Compound	System	Method	Result
post-reaction complex for the gas-phase ligand metathesis PtCl₂(CO)₂ + In(CH₃)₃ → Pt(CH₃)Cl(CO)₂ + In(CH₃)₂Cl	singlet state	ωB97X-D3(BJ)	In-Cl distance (bond that the reaction forms) 2.43 Å; In-Cl Mayer bond order (bond that the reaction forms) 0.71
post-reaction complex for the gas-phase ligand metathesis WOCl₄ + In(CH₃)₃ → WO(CH₃)Cl₃ + In(CH₃)₂Cl	singlet state	ωB97X-D3(BJ)	In-Cl distance (bond that the reaction forms) 2.52 Å; In-Cl Mayer bond order (bond that the reaction forms) 0.49
ligand redistribution ScCl₃(g) + In(CH₃)₃(g) → Sc(CH₃)Cl₂(g) + In(CH₃)₂Cl(g)	-	ωB97X-D3(BJ)	In-Cl distance (new bond in the second product) 2.36 Å; In-Cl Mayer bond order (new bond in the second product) 0.92; Hirshfeld charge on the In in the second product 0.62 e